## gaseous Sc(acnac)3, acnac: 4-methylamino-3-penten-2-onato
PBE0-D3(BJ) results
shortest centre–ligand Sc–N bond length: 2.229 angstrom
longest Sc-N bond length, centre to ligand: 2.257 angstrom
shortest centre–ligand Sc–O bond length: 2.045 angstrom
longest Sc-O bond length, centre to ligand: 2.075 angstrom
intrinsic atomic orbital partial charge on the central scandium: 1.41 e
net atomic charge of the central scandium atom by Bader partitioning: 2.16 e

## gaseous Sc(NCO)3⁺, doublet, cation of: tris(isocyanato)scandium
ωB97X-D3(BJ) results
shortest centre–ligand Sc–N bond distance: 1.904 angstrom
longest Sc(center)–N(ligand) distance: 2.022 angstrom
minimum bond angle θ(N–Sc–N): 75 °
max. bond angle N-Sc-N: 122 °